Bi5SbTe6 (space group P3m1)
functional: PET-MAD-S 1.6+D3(BJ) (machine-learned potential)
remark: without LO-TO splitting
ω_max(Γ): 162 cm-1